PET-OMAD-S (machine-learned potential) predicts that ordered K1.75Na0.25Se in No. 215 has a G_VRH of 7.63 GPa, a Hill-averaged Young's modulus of 20.04 GPa, a highest Gamma-point phonon wavenumber of the calculated cell of 152.7 1/cm, a mixing energy relative to Na2Se and K2Se in the Fm-3m structure of 14.69 meV atom⁻¹, a Poisson's ratio (Voigt–Reuss–Hill average) of 0.313 and an aggregate compressional wave velocity V_P of 3.425 km/s.

PET-OMat-S (machine-learned potential) predicts that ZrTa3Nb4 in P4/mmm has a G_VRH of 16.31 GPa, a Hill-averaged Young's modulus of 47.28 GPa, a C11 of 179.2 GPa, a C12 of 155.3 GPa, a C13 of 136.6 GPa and a C33 of 188.8 GPa.

PET-OMat-S (machine-learned potential) gives Sc2In2YN5 in C2/m a G_VRH of 96.06 GPa, a Hill-averaged Young's modulus of 241.4 GPa, a Poisson's ratio (Voigt–Reuss–Hill average) of 0.257, an aggregate compressional wave velocity V_P of 6.864 km/s, a polycrystalline transverse sound velocity of 3.928 km/s and a θ_D from the mean sound velocity of 556.0 K.

PBEsol predicts that GeN3Cl in P21/m has a G_VRH of 6.82 GPa, a Hill-averaged Young's modulus of 16.13 GPa, a Poisson's ratio (Voigt–Reuss–Hill average) of 0.182, an aggregate compressional wave velocity V_P of 2.429 km/s and a polycrystalline transverse sound velocity of 1.515 km/s.

SevenNet-l3i5 (machine-learned potential) predicts that ordered Ti3ZnAl0.5In1.5 in No. 107 has a G_VRH of 31.27 GPa, a Hill-averaged Young's modulus of 85.64 GPa, a highest Gamma-point phonon wavenumber of the calculated cell of 248.7 1/cm, a mixing energy relative to Ti3ZnAl2 and Ti3ZnIn2 in the P4/mmm structure of 8.632 meV atom⁻¹, a Poisson's ratio (Voigt–Reuss–Hill average) of 0.369 and an aggregate compressional wave velocity V_P of 4.910 km/s.

PBEsol predicts that ordered ZnS0.6Se0.2Te0.2 in No. 44 has a G_VRH of 30.37 GPa, a Hill-averaged Young's modulus of 79.41 GPa, a Poisson's ratio (Voigt–Reuss–Hill average) of 0.307, an aggregate compressional wave velocity V_P of 4.729 km/s and a polycrystalline transverse sound velocity of 2.495 km/s.

SevenNet-l3i5+D3(BJ) (machine-learned potential) gives GaYO2S in No. 99 a G_VRH of 49.56 GPa, a Hill-averaged Young's modulus of 127.5 GPa, a C11 of 182.3 GPa, a C12 of 91.67 GPa, a C13 of 50.45 GPa and a C33 of 156.1 GPa.

PET-MAD-S 1.6 (machine-learned potential) gives Pb3Si4Ge in Pm a G_VRH of 23.39 GPa, a Hill-averaged Young's modulus of 61.52 GPa, a highest Gamma-point phonon wavenumber of the calculated cell of 439.6 1/cm, a mixing energy relative to Pb3Ge5 and Pb3Si5 in the Pmm2 structure of 9.647 meV atom⁻¹, a Poisson's ratio (Voigt–Reuss–Hill average) of 0.315 and an aggregate compressional wave velocity V_P of 3.772 km/s.